Formula; Space group; Case; experiment; Theory; Remark; Result
(100)-oriented GaP surface; -; half a plane of Ga termination above P, from the bulk band edges; electron affinity = 3.4 eV ((100) face, cleaned and annealed surface, UV photoemission); HSE06 hybrid DFT; -; electron affinity χ 3.00 eV
(100)-oriented monoclinic AlNbO4 surface; -; O termination above Nb; -; r2SCAN meta-GGA; -; surface energy σ 1.28 J m⁻²
(101)-oriented CoCu2S4Si surface; I-42m; half a plane of Co termination above S, from the bulk band edges; -; HSE06 hybrid DFT; -; ionization potential (IP) 6.51 eV
(100)-oriented MoO6W surface; Amm2; half a plane of O termination above WO2, from the bulk band edges; -; r2SCAN meta-GGA; -; ionization potential (IP) 8.01 eV
GaN1−xSbx (x = 0.021); P63mc; random solid solution; -; r2SCAN meta-GGA; -; "mixing energy 56.8 meV per atom; solid-solution interaction parameter W 5.564 eV per shared site; theoretical density 6.14 g/cm³; excess volume relative to Vegard's law 0.0 %"
(11-20)-oriented B6GaO18Sr6Y surface; R-3; SrO termination above Sr; -; r2SCAN meta-GGA; -; "occupied surface-state energy relative to the VBM 0.42 eV; isotropic surface stress f (tensile positive) 0.5 N/m"
Fe2O(SO4)2; C2/m; (110) surface, ending in half a plane of O over O, S, half a plane of O and Fe, from the bulk band edges; -; HSE06 hybrid DFT; -; ionization potential (IP) 9.92 eV
Ruddlesden–Popper Ba3O7Zr2; -; O monovacancy, 2b position, fractional coordinates 0, 0, 0.5; -; r2SCAN with HSE06 band edges; further charges may be stable; "zero-phonon line energy E_ZPL for capture of a hole by the defect with charge +1 3.47 eV; dFC (hole capture, initial charge state +1) 0.91 eV; average phonon energy for hole capture in charge state +1 54 meV; Huang–Rhys factor S (lower bound, hole capture, q = +1) 17.0; classical barrier for nonradiative hole capture in charge state +1 1.80 eV; vertical emission energy for radiative hole capture by the +1 state 2.56 eV"
(10-11)-oriented H12K2N6Sn surface; R-3; H termination above NH2, from the bulk band edges; -; HSE06 hybrid DFT; -; electron affinity χ 1.40 eV
CdHg2MgS4; I-42m; -; -; r2SCAN+rVV10; -; "energy above hull (E_hull) 42 meV per atom; cohesive energy (E_coh) 2.82 eV/atom; theoretical density 5.62 g/cm³; formation energy per atom including spin-orbit coupling -0.706 eV/atom"
BCuSe2; Pna21; antisite B on the Se sublattice, 4a site at (0.11, 0.14, 0.61); -; HSE06 hybrid DFT; further charges may be stable; "(−/3−) transition level above the valence band 1.82 eV; (−/3−) transition level below the conduction band 0.78 eV"
Be2CdSe3; Fdd2; Li atom occupying a Cd lattice site; -; r2SCAN with HSE06 band edges; further charges may be stable; "N_unpaired (q = 0) 1; N_unpaired (q = -1) 0.00"